We ran r2SCAN+rVV10 on acetone adsorbed on hydroxylated monoclinic HfO2(-111), with 2.3 terminal OH and 2.3 bridging OH per nm² (coverage 0.76 per nm², intact) (remark: a bond of the surface opens) and found that its length of the shortest adsorbate-to-surface O-Hf bond is 2.04 Å, its length of the shortest adsorbate-to-surface C-O bond is 1.53 Å, its largest Δr(C–O) upon adsorption is 0.152 Å and its maximum change in C–C bond length upon adsorption is 0.011 Å.